DFT results

Crystal & Space group & Functional & E_form [eV/atom] \\
\hline
CaTe3 & Cmcm & r²SCAN+rVV10 & -0.80 \\
Sr₃BC₂H & P4/mmm, #123 & DFT-HSE06 & 0.00 \\
Ca3CoScO6 & R-3c & DFT-r2SCAN & -2.98 \\
In₂Mg₄Cs₂P₃ & I4/mmm, #139 & DFT (LDA) & -0.51 \\